DFT results

r2SCAN+rVV10 gives a Si atom (bonded to 3 C and Cl) of intact adsorbed SiMe3Cl on Ru(0001) surface with a 1/4 ML p(2×2) oxygen adlayer in hcp hollow sites (surface concentration Γ = 0.99 nm⁻²) (remark: at best metastable, as a reacted form is lower) a d_min(Si–C) of 1.85 Å, a distance from Si to its farthest bonded C neighbor of 1.86 Å, a d(Si–Cl) of 2.15 Å and a vertical offset Δz from the highest non-H atom of the pre-adsorption surface of 2.9 Å.